r2SCAN+SOC + Boltzmann transport with a constant mean free path predicts that ScOsB2 (space group Pnma) (r2SCAN structure, axes b < a < c) (remark: the same calculation in r2SCAN missed its lab check) has an ordinary low-field Hall coefficient RH for B ∥ a at 295 K (negative for electrons) of -18.1 ×10⁻¹⁰ m³/C, an ordinary Hall coefficient for B ∥ b and ωcτ ≪ 1 at 295 K (RH < 0 for electrons) of 6.43 ×10⁻¹⁰ m³/C, an ordinary weak-field Hall coefficient at 295 K with the field along the c axis (negative for electron-like carriers) of 1.63 ×10⁻¹⁰ m³/C and an ordinary Hall effect (OHE) coefficient averaged over orientations at 295 K (weak field, negative for electrons) of -3.33 ×10⁻¹⁰ m³/C.

LAK on r2SCAN geometries gives an O atom (bonded to 2 In and 1 Zn; to 2 In and 2 Zn without the defect; 1.92 Å from the defect) at interstitial H (charge +1; as a hydroxyl; nearest metals Zn at 2.6 Å, Zn at 2.6 Å, In at 2.8 Å, In at 2.9 Å and Ga at 3.2 Å) in low-density amorphous InGaZnO₄ (5.24 g/cm³) (remark: such values missed their lab check; a learned potential made the glass) an electric quadrupole coupling constant C_Q of the O-17 nucleus of 2.52 MHz.

B2GP-PLYP-D3(BJ)//ωB97X-D3(BJ) predicts that the gas-phase dissociative electron attachment e⁻ + CrO2Cl(NH2) → CrOCl(NH2) + O⁻ (remark: not checked against measurements; the double hybrid and the other functionals disagree; spin-contaminated) has a thermodynamic energy threshold E_thr at 0 K of 4.78 eV.

r2SCAN+rVV10 predicts that a Si dangling bond (backed by two O and one Ge) near the interface of SiO2 on Ge(001) (1.1 Å into the amorphous SiO2 from interface 2, total charge 0, reaction: Si• + H2O → Si-OH + H) (remark: one path at one site in one model; the released atom ends up bonded, not free; not checked against measurements) has a formation energy of the final state from the neutral dangling bond and gas-phase H₂O of -1.01 eV.

RPBE//r2SCAN+rVV10 gives the reaction C4H9S* + H2O → BuSH + OH* at a full inhibitor layer of butanethiol (bound by BuSH → C4H9S* + ½ H2; 5.9 per nm²) on clean molybdenum (110) surface (1.54 nm² supercell) (remark: r2SCAN+rVV10 missed its lab check on layers' densities and losses) a ΔE_rxn (separated reactants → adsorbed products) of 1.33 eV, a reaction energy from the separated reactants to the separated products of 0.06 eV and a by-product desorption energy of -1.27 eV.

optB88-vdW//rev-vdW-DF2 predicts that Rh(CH2CHCH2)2(CH2CHCH) adsorbed on Al/Rh-terminated RhAl(110) (remark: the same calculation in rev-vdW-DF2 missed its lab check) has an energy of formation from Rh(s), CH₄(g) and H₂(g) of 8.54 eV.

ωB97M-V//r2SCAN+rVV10 gives TiCl4 adsorbed on bare wurtzite ZnO(10-10) (coverage 0.75 per nm², intact) (remark: not checked against measurements; at best metastable, as a reacted form is lower in r2SCAN+rVV10) an adsorption energy (negative if bound) of -3.40 eV.

optB88-vdW//r2SCAN+rVV10 predicts that the reaction [C5H7O2]* + Mo(NMe2)4 → NMe2* + [C5H7O2]Mo(NMe2)3* (Mo(NMe2)4 = tetrakis(dimethylamido)molybdenum) at a full inhibitor layer of acetylacetone (enol) (bound by Hacac + OH* → C5H7O2* + H2O; 3.6 per nm²) on amorphous Al₂O₃ surface bearing 7.2 OH groups per nm² (1.11 nm² supercell) (remark: not checked against measurements; a higher saddle may lie on the way; from a constrained structure, not a true saddle; one patch of a glass that a learned potential made; the slab has a lower form) has an apparent activation energy relative to the separated reactants of 1.12 eV and an activation energy from the adsorbed state of 2.01 eV.

r2SCAN+rVV10 predicts that Si(OEt)4 adsorbed on Si(100)-(2×1), with one F on each dimer atom (molecularly adsorbed at 0.85 per nm²) (remark: at best metastable, as a reacted form is lower in r2SCAN+rVV10) has a smallest interatomic distance between non-bonded adsorbate O and surface F atoms of 2.64 Å, a maximum adsorption-induced C–O bond length change of 0.016 Å and a maximum adsorption-induced Si–O bond length change of 0.015 Å.

a mean-field microkinetic model on rev-vdW-DF2 (worse than guessing on published processes) gives thermal ALD of NiAl on Al/Ni-terminated NiAl(110) from Ni(CH2CHCH2)2, then AlH(CH3)2 (doses: 10 Pa for 2 s then 100 Pa for 10 s, with 5 s purges) (remark: this model missed its lab check; growth from the precursor alone may be false; the model has no sink for the precursor's carbon, so any that stays limits growth; saturation is unsure, as dense layers rebuild the surface; unlimited, CVD-like growth from an endless supply of gas, off the film's composition, with solid C favoured; the co-reactant alone keeps depositing its own metal; the precursor alone deposits more if its residues can form a compound) a net growth per cycle (GPC) of Al at 300 °C of 18 atoms/nm² and a net growth per cycle (GPC) of Ni at 300 °C of 0.32 atoms/nm².

ωB97M-V//PBE0-D3(BJ) predicts that the gas-phase reaction TiCp(OtBu)3 → TiCp(OH)(OtBu)2 + Me2C=CH2 (remark: not checked against measurements) has a reaction enthalpy change, ΔH_rxn (298 K) of 76.4 kJ/mol, a ΔrG (298 K, 1 bar) of 19 kJ/mol, a ΔrG (500 K, 1 bar) of -23 kJ/mol and a ΔrG (700 K, 1 bar) of -65 kJ/mol.

RPBE//rev-vdW-DF2 gives CHCCHCHC/W(110) (remark: the same calculation in rev-vdW-DF2 missed its lab check) an energy of formation from CH₄(g) and H₂(g) of 4.49 eV.

ωB97M-V//ωB97X-D3(BJ) predicts that gaseous GeHF2 (name: difluorogermyl radical) has a Ge 4p component of the MO emptied upon vertical ionization of 41 %, a Ge 4s component of the MO emptied upon vertical ionization of 23 %, a F 2p component of the MO emptied upon vertical ionization of 18 %, a H 1s component of the MO emptied upon vertical ionization of 14 %, a proportion of the orbital vacated on vertical ionisation lying outside the occupied shells of the free atoms of 5 % and a hole-orbital RMS radius (vertical ionisation) of 1.6 Å.

r2SCAN predicts that O vacancy with added H near the amorphous HfO₂/amorphous In₃GaZn₂O₈ interface (in the amorphous HfO₂, 0.0 Å away from interface 2) (remark: one site in one model; includes a wider rearrangement of the stack; a lower structure may be missing; the passivant doesn't stay bonded at the defect; not checked against measurements) has an Eb(H) at EF = EV of a-In₃GaZn₂O₈ (vs. free H atom, Eb > 0 means bound) of 4.50 eV, a binding energy of H relative to a free H atom (positive if bound), Fermi level at midgap of amorphous In₃GaZn₂O₈ of 3.91 eV and a binding energy of H relative to a free H atom (positive if bound), Fermi level at the CBM of amorphous In₃GaZn₂O₈ of 3.32 eV.

r2SCAN+rVV10 on r2SCAN geometries gives the recoil ejection of Al from the surface of clean (111) surface of aluminum (kick 25° from the outward normal at a random open azimuth to the Al atom, which has 9 Al-Al bonds to the surface and is outermost, 0.83 nm² cell at 0 K) (remark: the same calculation in r2SCAN missed its lab check on differences between elements' cohesive energies) an energy to remove a neutral Al atom to infinity without relaxation of 4.36 eV.

HSE06 predicts that monoclinic (P21/c) HfO2 with Lu on 12.5% of the cation sites and Nb on 12.5% of the cation sites (stress-free, one quasi-random Hf24Lu4Nb4O64 cell) (remark: not checked against measurements) has a calculated band-gap energy (counting any defect levels) of 4.41 eV.

ωB97X-D3(BJ) gives the precursor complex in the gas-phase ligand metathesis of InF₃ with SiH₂Cl₂ giving InClF₂ and SiH₂ClF (spin singlet) a distance between the In and F atoms whose bond is broken in the reaction of 1.98 Å, an In–F Mayer BO (bond cleaved in the reaction) of 0.65, a distance between the Si and Cl atoms whose bond is broken in the reaction of 2.15 Å, a Si–Cl Mayer BO (bond cleaved in the reaction) of 0.88, an In-Cl bond distance (bond that forms during the reaction) of 2.56 Å and a Mayer bond order (MBO) of the In–Cl bond created during the reaction of 0.39.

r2SCAN gives gallium on the copper site (Ga_Cu) in θ-Al₂Cu (remark: not checked against measurements) a minimum principal component of the elastic dipole tensor (positive = expansive) of 4.2 eV, an intermediate eigenvalue of the elastic dipole tensor (positive for lattice expansion) of 4.2 eV and a maximum eigenvalue of the elastic dipole tensor Pij (positive = expansive) of 6.1 eV.

HSE06 on r2SCAN geometries gives a Zn atom (bonded to 4 O at 1.93 to 2.06 Å) in amorphous In-Ga-Zn oxide (In:Ga:Zn = 1:1:4) (defect-free, quenched sample 4) (remark: such values missed their lab check; a learned potential made the glass) a ⁶⁷Zn quadrupolar coupling constant C_Q of -20.4 MHz.

r2SCAN+rVV10//rev-vdW-DF2 predicts that MoO₂(NH₂)(ad) → MoO₂(NH)(ad) + H(ad) on β-Mo₂N(001) (Mo/N-terminated) (remark: this method puts whole depositions too far uphill) has a reaction energy relative to isolated adsorbed species, without coadsorbate interactions of 0.13 eV.

RPBE on r2SCAN+rVV10 geometries predicts that Pd (single atom) / free-standing pristine 1L 1T-HfSe₂ (remark: the same calculation in r2SCAN+rVV10 missed its lab check; may not be converged) has a transition-state energy for penetration relative to the free atom of -0.62 eV.

r2SCAN-D4/SMD//B3LYP-D4 predicts that the formation of Si(OH)₃(OP(O)(OH)₂) and B(OH)₃ from Si(OH)₃(OB(OH)₂) and H₃PO₄ in water (un-ionized molecules at 1 M in pure water, without explicit solvation) (remark: checked against only a few measurements) has a reaction free energy at 25 °C of -2.9 kJ/mol.

ωB97M-V without VV10//ωB97X-D3(BJ) gives gaseous Al(NMe2)2 (name: bis(dimethylamido)aluminium) a permanent dipole moment of 0.35 D.

rev-vdW-DF2 gives a stack of MoSe2, MoSe2 and WSe2 (bottom to top) in AbA BcB CbC stacking (atomic planes listed from the bottom, A/B/C for anions, layers strained to share one in-plane unit cell) (remark: not checked against measurements) a lattice const. of 3.296 Å, a binding energy per interface between layers of 22.82 meV/Å², an electrostatic potential offset between vacuum plateaus (top minus bottom) of -14.9 mV and an out-of-plane 2D polarization (positive upward) of -0.132 pC/m.

DD-RSH-CAM gives an interstitial copper atom (Cuᵢ) in HfO₄Zr (space group #4) (ordered alloy) (remark: a lower state may be missing; the carriers may be the host's own; this method missed its lab check on levels) a free-to-bound emission linewidth at 300 K (hole capture in charge state +1) of 0.76 eV.

LAK ΔSCF on r2SCAN geometries predicts that an In atom (neighbours O at 2.01, 2.04, 2.22 and 2.51 Å; H at 1.89 Å; nearest metal In at 3.22 Å; 1.89 Å from the defect) at an O vacancy holding one H (charge +1; as H on metal; the missing O was bonded to 2 In and 2 Zn; nearest metals Zn at 2.0 Å, In at 2.2 Å, Zn at 2.2 Å, In at 2.3 Å and Ga at 3.7 Å) in amorphous mixed oxide of indium, gallium and zinc in the atomic proportions 5:1:6 (remark: not checked against measurements; a learned potential made the glass; without the cell's charged background, about 0.2 eV higher per unit of positive charge) has an In 3d core-level binding energy shift relative to the In average in the defect-free film of 0.19 eV.

ωB97M-V/C-PCM//B3LYP-D4 gives the cleavage of the In–N bond by HCl in water for the In(OH)₂(H₂O)-NH₂ cluster model of InN (with 3 extra waters treated explicitly, 1 mol L⁻¹ preassembled etchant, metal first coordinates the incoming group) (remark: this method missed its lab check; the metal has fewer neighbors than in many solids, so may react far more easily than its film; the metal may hold too few waters; ωB97M-V's barriers on metals are below measured ones) an overall free-energy barrier ΔG‡ (25 °C, largest climb from the reactants or any earlier minimum) of 49.2 kJ/mol and a common logarithm of the transition-state theory (TST) rate per bond per second with 1 molar pre-associated etchant at 25 °C of 4.2.

r2SCAN+rVV10 predicts that layered hexagonal (held flat) GaN with Y on 4.17% of the cation sites (stress-free, one quasi-random Ga46Y2N48 cell) has an average AIM (Bader) charge of Ga of 1.70 e, an average AIM (Bader) charge of Y of 1.99 e and an average AIM (Bader) charge of N of -1.71 e.

PBEsol gives wurtzite-type GaN with zinc substituted on 16.7% and niobium on 8.33% of the cation sites (zero stress, single Ga₃₆Zn₈Nb₄N₄₈ SQS, homogeneous polarization switching via the nonpolar h-BN-like phase) (remark: not checked against measurements) an activation barrier for ferroelectric switching of 346.5 meV per formula unit, an energy difference between the reversed and initial states at fixed dopant positions of 1.4 meV per formula unit and a Psp (half the switching charge along c) of 131.3 μC cm⁻².

ωB97X-D3(BJ) gives gaseous Ni(CO)(PF3)⁺ (doublet, cation of: carbonyl(trifluorophosphine)nickel) an internuclear separation R(Ni–C) of 1.941 Å, an internuclear separation R(Ni–P) of 2.263 Å and a C-Ni-P bond angle of 180 deg.

harmonic transition-state theory on optB88-vdW//rev-vdW-DF2 predicts that the reaction HCN* → CH* + N* on Ni/Si-terminated NiSi(111) (remark: the same calculation in rev-vdW-DF2 missed its lab check on barriers) has a base-10 logarithm of the forward reaction rate constant in s⁻¹ at 200 °C of -1.1, a base-10 logarithm of the forward reaction rate constant in s⁻¹ at 300 °C of 1.4, a base-10 logarithm of the forward reaction rate constant in s⁻¹ at 400 °C of 3.2, a log10 kb (s⁻¹ per site, unit coverages) at 300 °C of 0.5 and a log10 γ at 300 °C, γ = reaction probability per gas-surface collision of 0.0.

ωB97M-V/C-PCM//B3LYP-D4 gives the aqueous cleavage of the Si-N bond of Si(SiH3)(NH2)2-NHSiH3 (a cluster model of silicon-rich nitride) by HF2⁻ (with 3 extra explicit water molecules and 1 M etchant, via an associative route) (remark: this method missed its lab check; the change with temperature is unreliable; probably overstates the barrier, as another protonated group would leave first; ωB97M-V's Si-N barriers are far below those from measured etch rates) a log10(k_Eyring/s⁻¹) per bond at 80 °C with 1 mol/L etchant of 3.4.